Simulation summary

Compound; Space group; Theory; net magnetization [μB per atom]
Ag2S2O5; Cm; r2SCAN+rVV10; 0.00
Zn₃O₂; P3m1, #156; DFT-r2SCAN; 0.00